Computed values

Cu3TeS3Cl [R3m] was studied in r²SCAN, where its mean Bader charge (Cu) equals 0.57 e, its mean Bader charge (Te) equals 1.10 e, its mean Bader charge (S) equals -0.71 e and its mean Bader charge (Cl) equals -0.67 e.